- a 4-atom Mg cluster on bare WC(0001), ending in W, lowest heaped or upright form: r2SCAN+rVV10 closest Mg···Mg contact within the cluster 2.90 angstrom, shortest adsorbate–W(surface) distance 2.86 angstrom, net atomic charge summed over the cluster, Bader method 2.64 e, cluster net spin magnetic moment from Hirshfeld analysis 0.0 μB, cluster adhesion energy referenced to the unrelaxed gas-phase cluster in its supported shape (positive means bound) 5.85 eV